Simulation summary

* monoclinic HfO2 [P21/c], interstitial H next to interstitial O, net spin 1 μB at charge +2 and 0 μB at charge +1, in a metastable form at charge +1: HSE06 (remark: the pair isn't bound at some charges; one charge is only metastable; such values missed their lab check) reorganization energy in charge state +1, from the optimized geometry of charge state +2 1.66 eV